amorphous InGaZnO4 with a low mass density of 4.75 g cm⁻³, O atom (bonded to 2 In and 1 Ga; 3.33 Å from the defect) at interstitial H (charge -1; as a hydroxyl; nearest metals Zn at 2.5 Å, In at 2.8 Å, Ga at 2.9 Å, In at 2.9 Å and Ga at 3.5 Å) by r²SCAN (remark: not checked against measurements; a learned potential made the glass; it may ionize in a larger cell; metals trap two of the electrons, and in HSE06 such forms are almost never as stable as charge +1; includes a lasting rearrangement of the glass; without the cell's charged background, about 0.2 eV higher per unit of positive charge; with the core hole its sign may differ) → O 1s BE shift (initial state only) vs. mean O BE of the defect-free film -0.04 eV, initial-state O 1s core-level binding energy shift relative to the same atom in the defect-free structure 0.10 eV